{"formula": "a shorted capacitor of polar (Pca21) Hf0.5Zr0.5O2 (001) between Ti-ended TiN(111) electrodes", "case": "8 cation planes thick, ordered alloy, rock-salt TiN strained to fit the film, abrupt single-domain model, polarization counted from cubic fluorite, with 1/2 O removed and 1/2 F added for each outermost cation at its top interface, polarized away from the top interface", "xc": "r2SCAN+rVV10", "remark": "not checked against measurements; the film became distorted at an interface", "out-of-plane polarization in the film's middle as a share of the bulk's [%]": 90}
{"formula": "zero-bias MIM junction of FE HfO2(001) (Pca2_1) with Mo(110) on both sides", "case": "8 cation planes thick, bcc Mo strained to fit the film, abrupt single-domain model, polarization counted from cubic fluorite, with 1/2 N added for each outermost cation at its top interface, polarized away from the top interface", "xc": "r2SCAN+rVV10", "remark": "not checked against measurements", "out-of-plane polarization in the film's middle as a share of the bulk's [%]": 106}